First-principles data

formula & space group & system & theory & remark & result \\
\hline
cubic InP & No. 216 & Y_In at the (110) APB, after a lateral shift from the ideal structure, charge state 0 & r²SCAN & - & Q_Bader(Y), site nearest the fault plane 1.77 e; nearest-neighbour distance of Y at the site closest to the fault plane 2.65 Å; net atomic charge of Y from Bader analysis, far from the fault 1.86 e; nearest-neighbor distance of Y far from the fault 2.686 Å; ΔV_rel at a site remote from the fault plane 10.7 Å3 \\
orthorhombic TiSi2 & No. 63 & V_Ti–V_Si complex & r²SCAN & not checked against measurements & E_bind (Si vacancy and Ti vacancy, positive = bound) -0.19 eV \\
gas-phase dissociation GeCl2(NHMe2) → GeCl(NHMe2) + Cl & - & - & r2SCAN-D4//ωB97X-D3(BJ) & not checked against measurements & dissociation energy at 0 K 4.18 eV \\
the reaction Mo((CH3)3CN)2(N(CH3)2)2* → Mo((CH3)3CN)2(CH3NCH2)(N(CH3)2)* + H* on Mo(110) & - & - & harmonic transition-state theory on RPBE//rev-vdW-DF2 & - & log10 of the forward rate coefficient in s⁻¹ at 200 °C 9.3; log10 of the forward rate coefficient in s⁻¹ at 300 °C 9.9; log10 of the forward rate coefficient in s⁻¹ at 400 °C 10.4; log10 of the backward rate constant in site⁻¹ s⁻¹ at 300 °C and unit coverages -1.8; log10 of the reaction probability per incident gas molecule at 300 °C -9.7 \\
substitutional Sn at the Co site 3.0 Å below the Co/Si-terminated CoSi(100) surface & - & - & r2SCAN+rVV10 on rescaled rev-vdW-DF2 geometries & the same calculation in rev-vdW-DF2 missed its lab check on pure metals; the slab may have a lower magnetic state; metastable, as a structure with a displaced host atom lies over 1 eV lower & segregation energy ΔE_seg referenced to a like site 4.3 Å beneath the surface (negative values favour this site) -0.86 eV \\
single As_Ir defect on a site 0.7 Å under the stepped (211) surface of Ir & - & arsenic relaxes away from the ideal site & r2SCAN+rVV10 on rescaled rev-vdW-DF2 geometries & the same calculation in rev-vdW-DF2 missed its lab check on pure metals; metastable, as the impurity lies lower away from the site & ΔE for host + AsH3(g) → host with As in place of one Ir + 3/2 H2(g) + Ir(s) -1.07 eV; segregation energy ΔE_seg referenced to a like site 4.6 Å beneath the surface (negative values favour this site) -2.08 eV \\
wurtzite AlN(0001) capacitor with shorted MoSi2(110) electrodes & - & 8 cation planes thick, tetragonal MoSi2 strained to fit the film, abrupt single-domain model, at the interface that the polarization points toward & r2SCAN+rVV10 & not checked against measurements; an electrode reconstructed & interlayer spacing between the last cation layer of the film and the first electrode layer 2.49 Å; intralayer buckling of the electrode's 1st layer 0.32 Å; σ_Bader (electrode half next to the interface) -5.01 e/nm²; avg. Bader charge, outermost film N -2.39 e; signed distance from the film's outermost cation plane to its outermost nitrogen atom (outward positive) -0.57 Å \\
loss of Cl⁻ from SiCl2(NCO) on gas-phase electron attachment to leave neutral SiCl(NCO) & - & - & PBE0-D3(BJ)//ωB97X-D3(BJ) & not checked against measurements & E_th (thermochemical, 0 K) -0.48 eV \\